Calculated properties

a-InGaZnO₄ obtained at a quenching rate of 270 K ps⁻¹, Ga atom (neighbours O at 1.82, 1.84 and 1.88 Å; nearest metal Zn at 3.00 Å; 1.6 Å from the defect) with the most spin in its sphere at an O vacancy (charge +1; the missing O was bonded to 1 Ga and 2 Zn; nearest metals Ga at 1.6 Å, Zn at 2.0 Å, Zn at 2.4 Å, Ga at 2.7 Å and Ga at 2.7 Å) | HSE06 on r2SCAN geometries (remark: not checked against measurements; a learned potential made the glass; this method's Ga and In couplings were 30 to 70% too small in two measured radicals; the isotropic part lacks core polarization; this form is never the stable one in HSE06) | isotropic average Tr(A)/3 of the ⁶⁹Ga hyperfine tensor 1991 MHz | ⁶⁹Ga hyperfine tensor principal component with the smallest absolute value 1920 MHz | principal value of A(⁶⁹Ga) with the second-largest magnitude 1922 MHz | ⁶⁹Ga hyperfine tensor eigenvalue of greatest magnitude 2131 MHz